gaseous AuMe, name: methylgold by ωB97M-V//ωB97X-D3(BJ) → Au 6s share of the extra electron's orbital in the relaxed anion 45 %, C 2p share of the extra electron's orbital in the relaxed anion 21 %, Au 5d share of the extra electron's orbital in the relaxed anion 7 %, C 2s share of the extra electron's orbital in the relaxed anion 5 %, share of the extra electron's orbital in the relaxed anion that lies outside the free atoms' occupied shells 22 %, root-mean-square radius of the extra electron's orbital in the relaxed anion 2.6 Å